Computed values

Within transition-state theory on r²SCAN+rVV10, MoOF4 adsorbed on a full inhibitor layer of (dimethylamino)trimethylsilane (bound by SiMe3(NMe2) + H* → SiC3H9* + C2H7N; 2.8 per nm²), less one molecule per cell, on amorphous SiO2 with 4.1 OH per nm² (1.45 nm² cell) (remark: not checked against measurements; one patch of a glass that a learned potential made; the slab has a lower form; with estimated vibrations) is found to have a kB T² d ln k_des/dT for molecular desorption at 400 °C of 0.81 eV, a log10 of the frequency factor for molecular desorption in s⁻¹ at 400 °C of 17.1, a lg(k_des/s⁻¹), molecular desorption, T = 250 °C of 9.3, a lg(k_des/s⁻¹), molecular desorption, T = 400 °C of 11.0 and a lg(k_des/s⁻¹), molecular desorption, T = 550 °C of 12.1.
(1-ethyl-1,4-cyclohexadiene)(ethylbenzene)ruthenium adsorbed on a full inhibitor layer of acetylacetone (enol) (bound by Hacac + NH2* → C5H7O2* + NH3; 3.4 per nm²), less one molecule per cell, on amorphous Si3N4 film surface with NH2 and NH site densities of 4.3 and 4.3 nm⁻², respectively (simulation cell cross-section 1.16 nm²) was studied in transition-state theory on HSE06-D3(BJ)//r²SCAN+rVV10 (remark: not checked against measurements; one patch of a glass that a learned potential made; the slab has a lower form; with estimated vibrations), where its kB T² d ln k_des/dT for molecular desorption at 250 °C equals 0.73 eV, its lg(k_des/s⁻¹), molecular desorption, T = 150 °C equals 10.4 and its lg(k_des/s⁻¹), molecular desorption, T = 250 °C equals 12.1.
Mo(C6H6)2 adsorbed on a full inhibitor layer of bis(dimethylamino)dimethylsilane (bound by SiMe2(NMe2)2 + H* → SiC4H12N* + C2H7N; 1.8 per nm²), less one molecule per cell, on OH-terminated amorphous Al2O3 (7.2 OH nm⁻²) (simulation cell cross-section 1.11 nm²) was studied in transition-state theory on optB88-vdW//r²SCAN+rVV10 (remark: not checked against measurements; a structure isn't fully relaxed; one patch of a glass that a learned potential made; the slab has a lower form; with estimated vibrations), where its kB T² d ln k_des/dT for molecular desorption at 250 °C equals 1.12 eV, its lg(k_des/s⁻¹), molecular desorption, T = 150 °C equals 3.1, its lg(k_des/s⁻¹), molecular desorption, T = 250 °C equals 5.7 and its lg(k_des/s⁻¹), molecular desorption, T = 350 °C equals 7.4.
Tetrakis(dimethylamido)hafnium adsorbed on a full inhibitor layer of trimethylamine (bound by NMe3 → C3H8N* + ½ H2; 3.4 per nm²) on bare W(110) (1.48 nm² cell) was studied in transition-state theory on r²SCAN+rVV10 (remark: not checked against measurements; with estimated vibrations), where its kB T² d ln k_des/dT for molecular desorption at 250 °C equals 0.64 eV, its log10 of the frequency factor for molecular desorption in s⁻¹ at 250 °C equals 19.1, its lg(k_des/s⁻¹), molecular desorption, T = 150 °C equals 11.4 and its lg(k_des/s⁻¹), molecular desorption, T = 250 °C equals 12.9.